* Zr3AlN (space group Cmcm), (011) surface: r2SCAN vacuum work function 3.63 eV
* Sc2Ir6B (space group Fm-3m), (311) surface: PBEsol vacuum work function 4.56 eV